Mg3CdHfO6 in R3m | r2SCAN-L | density of electronic states g(E) within roughly 0.4 eV on either side of the Fermi level 0.296 states/eV per atom